Simulation summary

Formula	Symmetry	System	Theory	Remark	Result
RhCu$_5$	R32	neutral Rh vacancy (VRh), 24-atom host supercell	DFT-HSE06	-	density of states N(E) averaged over approximately E$_F$ ± 0.4 eV 0.287 states/eV per atom
CoNiAl$_3$	P3m1	-	DFT-r2SCAN	-	density of states N(E) averaged over approximately E$_F$ ± 0.4 eV 0.535 states/eV per atom; Co$_2$Al$_3$–Ni$_2$Al$_3$ mixing energy (P-3m1 endmembers as reference) -3.211 meV/atom
CaPtSn	P31m	Ga substituting for Sn (GaSn), 1 out of 9	DFT-PBEsol	-	density of states N(E) averaged over approximately E$_F$ ± 0.4 eV 0.474 states/eV per atom
Ga$_5$NAs$_4$	Imm2	neutral Ga vacancy (VGa) (next to 1 N), 30-atom host supercell	DFT (LDA)	-	density of states N(E) averaged over approximately E$_F$ ± 0.4 eV 0.268 states/eV per atom
Mg$_3$Y$_3$IrCuZn	P3	neutral Mg-on-Y antisite (MgY), 27-atom host supercell	r2SCAN+SOC	-	density of states N(E) averaged over approximately E$_F$ ± 0.4 eV 0.676 states/eV per atom
SrInAlGe2	P3m1	Ga substituting for Al, 1 in 9	rev-vdW-DF2	-	density of states N(E) averaged over approximately E$_F$ ± 0.4 eV 0.152 states/eV per atom
omega-Ti	-	substitutional Sn (SnTi) (14-fold site), 1 out of 36	DFT-PBEsol	doubtful: the average over energy may be far from the value at the Fermi level itself, and can even change the other way	density of states N(E) averaged over approximately E$_F$ ± 0.4 eV 1.135 states/eV per atom
B11 TiAu	-	Ag substituting for Au (AgAu), 1 out of 16	MS0	-	density of states N(E) averaged over approximately E$_F$ ± 0.4 eV 0.532 states/eV per atom
La$_4$Ag$_3$Zn	P4/mmm	Au substituting for Zn (AuZn), 1 out of 4	r2SCAN+SOC	-	density of states N(E) averaged over approximately E$_F$ ± 0.4 eV 0.967 states/eV per atom
Sr$_5$Au$_2$Ag	Fmmm	-	DFT-PBEsol	-	density of states N(E) averaged over approximately E$_F$ ± 0.4 eV 0.641 states/eV per atom
Zr3Ta5C8	Cm	-	DFT-HSE06	-	density of states N(E) averaged over approximately E$_F$ ± 0.4 eV 0.224 states/eV per atom
La2CuAl3	P63/mmc	neutral Al vacancy, 36-atom cell	DFT-HSE06	-	density of states N(E) averaged over approximately E$_F$ ± 0.4 eV 0.468 states/eV per atom
ordered Sn$_{0.5}$Ge$_{0.1875}$Si$_{0.3125}$	Pm	-	DFT (LDA)	-	density of states N(E) averaged over approximately E$_F$ ± 0.4 eV 0.129 states/eV per atom
USbS	P4/nmm	-	DFT-PBEsol	-	density of states N(E) averaged over approximately E$_F$ ± 0.4 eV 1.773 states/eV per atom; spin polarization around the Fermi energy 76.81 %; highest spin magnetic moment among all atomic sites 2.050 μ_B
TiSi2	P3212	As substituting for Ti, 1 in 9	mBEEF	-	density of states N(E) averaged over approximately E$_F$ ± 0.4 eV 0.393 states/eV per atom
1T-ZrTe2	P-3m1	Cr substituting for Zr, 1 in 9	r2SCAN+rVV10	-	density of states N(E) averaged over approximately E$_F$ ± 0.4 eV 0.224 states/eV per atom; spin polarization around the Fermi energy 5.28 %; net spin magnetic moment per cell 2.866 μ_B; highest spin magnetic moment among all atomic sites 3.215 μ_B
IrAl3	P63/mmc	Ga substituting for Al (11-fold site), 16.7% Ga	vdW-DF-cx	-	density of states N(E) averaged over approximately E$_F$ ± 0.4 eV 0.254 states/eV per atom
Sc$_2$Ir$_5$B$_2$Si	P4/mbm	-	MVS	-	density of states N(E) averaged over approximately E$_F$ ± 0.4 eV 0.223 states/eV per atom
K2NiF4-type Sr$_2$VO$_4$	-	-	DFT-r2SCAN	-	density of states N(E) averaged over approximately E$_F$ ± 0.4 eV 0.265 states/eV per atom; spin polarization around the Fermi energy 94.84 %; highest spin magnetic moment among all atomic sites 0.858 μ_B
Y$_3$Ir$_2$NiAl$_3$	P31m	-	DFT-r2SCAN	-	density of states N(E) averaged over approximately E$_F$ ± 0.4 eV 0.575 states/eV per atom
TaRhNi$_4$	F-43m	neutral Rh vacancy (VRh), 24-atom host supercell	revTPSS	-	density of states N(E) averaged over approximately E$_F$ ± 0.4 eV 1.082 states/eV per atom
Ta3Si	I-4	-	DFT (LDA)	-	density of states N(E) averaged over approximately E$_F$ ± 0.4 eV 0.682 states/eV per atom
Mg$_2$NiAg	Fm-3m	Au substituting for Ag (AuAg), 1 out of 8	LDA (VWN)	-	density of states N(E) averaged over approximately E$_F$ ± 0.4 eV 0.421 states/eV per atom
Nb2MoReS8	Imm2	Se substituting for S (site 3 of 4), 1 in 16	rVV10	doubtful: the average over energy may be far from the value at the Fermi level itself, and can even change the other way	density of states N(E) averaged over approximately E$_F$ ± 0.4 eV 0.537 states/eV per atom
MoRh$_3$Al$_2$	P4/mmm	-	DFT-r2SCAN	-	density of states N(E) averaged over approximately E$_F$ ± 0.4 eV 0.397 states/eV per atom; G$_{VRH}$ 137.8 GPa; Young's modulus E in the Hill approximation 346.7 GPa; C11 442.9 GPa; C12 113.9 GPa; C13 168.7 GPa
BaLaZn$_2$Si$_2$	P-3m1	-	r2SCAN+SOC	-	density of states N(E) averaged over approximately E$_F$ ± 0.4 eV 0.473 states/eV per atom
BaPt2Cd4	P42/mnm	Hg substituting for Cd, 1 in 16	DFT-r2SCAN	-	density of states N(E) averaged over approximately E$_F$ ± 0.4 eV 0.349 states/eV per atom
Y$_4$Zn$_3$Al	R-3m	Mg substituting for Zn (MgZn) (site 2 of 2), dopant: Mg, 16.7%	r2SCAN+SOC	-	density of states N(E) averaged over approximately E$_F$ ± 0.4 eV 0.687 states/eV per atom
TiMo$_3$Ga$_2$C$_2$	P3m1	neutral Ga-on-Mo antisite (GaMo) (site 3 of 3), 32-atom host supercell	DFT-r2SCAN	-	density of states N(E) averaged over approximately E$_F$ ± 0.4 eV 0.460 states/eV per atom
CaLaAuCu	F-43m	neutral Au-on-La antisite (AuLa), 32-atom host supercell	r2SCAN+SOC	-	density of states N(E) averaged over approximately E$_F$ ± 0.4 eV 0.630 states/eV per atom
MnPd$_2$Au	P4/mmm	-	DFT-r2SCAN	-	density of states N(E) averaged over approximately E$_F$ ± 0.4 eV 0.411 states/eV per atom; spin polarization around the Fermi energy -8.22 %; highest spin magnetic moment among all atomic sites 4.313 μ_B
SrMg$_2$In$_9$	P4/mmm	neutral Mg-on-In antisite (MgIn) (site 4 of 4), 24-atom host supercell	DFT-HSE06	-	density of states N(E) averaged over approximately E$_F$ ± 0.4 eV 0.375 states/eV per atom